First-principles data

crystal, space group, case, method, remark, result
SrMnNiAs2, I-4m2, "(100) surface, 8.0 Å film", SevenNet-l3i5 (machine-learned potential), -, surface formation energy 0.63 J/m²
monoclinic SrCu2In5, C2/m, -, r2SCAN+SOC, -, mean atomic volume 22.9 Å³/atom
triclinic Cd5Zn2Se3Te4, P1, "neutral F interstitial, 28-atom supercell, referenced to the pure elements", hybrid DFT (HSE06), doubtful: it includes the strain energy of another functional's geometry, defect formation enthalpy ΔH_f -1.35 eV
trigonal CuRhAl3, P3m1, -, SOGGA11, -, "mean density of states in a window of roughly ±0.4 eV centred on E_F 0.249 states/eV per atom; energy of mixing ΔE_mix (reference states: Cu2Al3 and Rh2Al3, both in space group P-3m1) -119.8 meV/atom"
rhombohedral Al4C3, -, "substitutional Bi impurity at the Al site (site 1 of 2), on 1 of 28 sublattice sites", TPSS, doubtful: it includes the strain energy of another functional's geometry, substitution energy E_sub 6.72 eV
tetragonal NiAl2O4, I41/amd, "substitutional As impurity at the Al site, on 1 of 8 sublattice sites", DFT-PBEsol, -, substitution energy E_sub 6.09 eV
tetragonal Mg2Rh, I4/mcm, "substitutional Li impurity at the Mg site, on 1 of 16 sublattice sites", r2SCAN+SOC, -, substitution energy E_sub 0.70 eV
tetragonal CrMnAl2, P4mm, "(110) surface, 4.1 Å thick film", optB86b-vdW, -, calculated VBM–CBM gap 0.00 eV
hexagonal LaAuSn, P63mc, "(11-20) surface, 7.1 Å thick film", hybrid DFT (HSE06), -, mean density of states in a window of roughly ±0.2 eV centred on E_F 0.479 states/eV per atom
cubic Y2RhPd, Fm-3m, "(110) surface, 4.8 Å thick film", DFT-PBEsol, -, surface formation energy 1.12 J/m²
monoclinic YLuH2O2S2, Pm, -, DFT (r2SCAN), -, mass per unit volume 4.990 g/cc; average nearest-neighbor distance 1.738 angstrom; length of lattice vector a 5.407 angstrom; b-axis lattice constant 3.878 angstrom; c 6.270 angstrom; conventional unit-cell parameter β 113.6 °
hexagonal Hf2RuAl3, P63/mmc, -, hybrid DFT (HSE06), -, calculated VBM–CBM gap 0.00 eV
Fe2Te3Se, Pm, "neutral Se-on-Te antisite (site 2 of 3), 24-atom cell, from the pure elements", DFT (r2SCAN), -, defect formation enthalpy ΔH_f -0.29 eV
Zr4Ti3N7, P-1, "neutral Ti vacancy (site 2 of 2), 28-atom cell, from the pure elements", DFT (r2SCAN), -, defect formation enthalpy ΔH_f 2.91 eV
monoclinic MgSe2, C2/m, "(010) surface, 8.9 Å thick film", hybrid DFT (HSE06), -, calculated VBM–CBM gap 0.81 eV
monoclinic Ba3Pb5Si4O16, Pm, -, WC, doubtful: it includes the strain energy of another functional's geometry, formation energy per atom -2.36 eV/atom